InAl2GaO6 [R3, No. 146]
functional: SevenNet-l3i5 (machine-learned potential)
volume: 10 Å³ per atom

LaGd3Pt4Bi4 [P-43m, No. 215]
functional: GGA-PBE
volume: 27 Å³ per atom